First-principles data

MnMgTe2 in P-4m2; r2SCANh; cell volume per atom: 32.8 A^3/atom
rocksalt barium oxide; r2SCAN; cell volume per atom: 21.3 A^3/atom
stannite Cu2CdSiTe4 in I-42m; r2SCAN, on the structure from r2SCANh, of the electrons alone, at long wavelengths; refractive index from the r2SCAN meta-GGA: 3.257; birefringence Δn (r2SCAN): 0.094
PtCu2Y2Ba3O10 in C2/m, temperature: 300, grain: 50; Boltzmann equation in r2SCAN+U; mean phonon Γ/ω at 300 K (r2SCAN+U BTE): 2.10 %; coherence fraction κ_C/κ_L at 300 K (r2SCAN+U, BTE): 10.35 %
Zn3Au9Sr in C2/m; r2SCAN, with independent particles; extinction coefficient κ of the film at a wavelength of 365 nm: 2.15; film n at 365 nm: 1.44
AlMg2AgTe4 in I-4; HSE06; theoretical E_g^dir: 2.51 eV
Sn2Zr5C3(01-15) surface in R-3m; r2SCAN; E_surf: 1.83 J/m^2
AlV5C2 in Immm; r2SCAN; shear modulus of elasticity: 106 GPa; Young's modulus (Y): 274 GPa
BiSc(BO3)2 in R-3; r2SCAN+rVV10; LTC in the direction of easiest heat flow at 300 K from the phonon Boltzmann equation at the r2SCAN level: 5.26 W/mK
CuHgMn2O6 in C2/m; r2SCANh; maximum local moment m_max: 2.55 μ_B; magnetisation μ_0M: 0.00 T
Ca3As2P in P-62m; HSE06; theoretical band gap: 0.48 eV
Pt7Ru in Fm-3m; r2SCAN; cell volume per atom: 15.3 A^3/atom
FeCo4Al3 in P4/mmm; r2SCAN; cell volume per atom: 11.4 A^3/atom
SnMgSc in I4/mmm; r2SCAN; magnetic moment per atom: 0.00 μ_B/atom
Zr2CrO6 in P-1; r2SCAN+U; B_0: 222 GPa
ScAgSeS in P3m1; r2SCAN; mass per unit volume: 4.89 g cm⁻³; energy above the lowest-energy combination of other phases: 32 meV/atom; cohesive energy (E_coh): 4.44 eV per atom
LaGdO2 in R-3m; r2SCAN; maximum local moment m_max: 6.86 μ_B; magnetisation μ_0M: 0.00 T; absolute value of the spin polarization at E_F: 0.00 %; energy change from FM to the most stable non-FM ordering: -9 meV per magnetic atom
NbNa2F6 in P42/mnm; HSE06; theoretical band gap: 2.43 eV
Ni5O6(131) surface in C2/m; r2SCAN; E_surf: 1.06 J/m^2
pyrite iron disulfide; HSE06; theoretical E_g^dir: 2.18 eV
Sr3UO6 in P21/c; r2SCAN; ΔH_f: -3.35 eV per atom; vs observed: Sr3UO6 (P21): formation enthalpy = -3263.9 kJ/mol (298 K, from dissolution in 1.00 M HCl, solution calorimetry)
γ-TiAl in P4/mmm, (101) surface; r2SCAN; E_surf: 1.80 J/m^2
Ta2Ni3S8 in Pbam; r2SCAN+rVV10; B_0: 41 GPa
Rb2CsBP2 in C2/c; DD-r2SCANH with spin-orbit coupling; theoretical band gap: 3.21 eV